HSE06 gives Hf2IrSi2 (space group #127) a theoretical band gap of 0.0 eV.